First-principles data

When type-I clathrate K₄Si₂₃ is calculated with revTPSS, the longitudinal acoustic velocity (vL) is 7.83 km s⁻¹, the transverse speed of sound is 4.70 km s⁻¹ and the θ_Debye is 569 K. When it is measured, the Debye temperature is 577 K (type-I clathrate).

We ran MS2 on scheelite-type strontium molybdate (space group I4₁/a, no. 88) and found that its longitudinal acoustic velocity (vL) is 5.04 km s⁻¹, its transverse speed of sound is 2.74 km s⁻¹ and its θ_Debye is 370 K. Experimentally, it has a longitudinal speed of sound of 5.106 km/s (298 K, Hill average from single-crystal elastic constants, ultrasonic pulse), a transverse speed of sound of 2.712 km/s (Hill average from single-crystal elastic constants, ultrasonic pulse) and a Debye temperature of 252 K (scheelite, from elastic constants).